Computed values

Task: estimate the r2SCAN+rVV10 result for the band of the torsion of OH bonded to Si (mixed with the bend of SiH bonded to two N and O; the lower in wavenumber of 2 such; one mode per cell) at the reacting site after the step Hf-O-H* + SiH(NMe2)3 → Hf-O-SiH(NMe2)2* + HNMe2 (earlier: HfCl4 binds at O-H and loses Cl as HCl, then H2O replaces the grafted group's Cl with OH, releasing HCl (three times)) on α-cristobalite SiO2(101) slab bearing 4.9 single silanols (≡Si-OH) per square nanometer of surface (cell area 1.6 nm²) (remark: such values missed their lab check in r2SCAN+rVV10; the product may have lower forms).
Answer: harmonic wavenumber 831 cm-1 and harmonic wavenumber with D in place of H 645 cm-1